DFT results

| Compound | Space group | Functional | Compression modulus [GPa] |
|---|---|---|---|
| Mg4Pd5Sb4 | P-43m | r²SCAN+rVV10 | 100 |
| orthorhombic CuIrGd | Imma, orthorhombic | r²SCAN+rVV10 | 156 |
| orthorhombic Ga5Pd2Sc5 | Immm, orthorhombic | PBEsol | 100 |
| monoclinic Al13Co4 | C2/m, monoclinic | r2SCAN | 132 |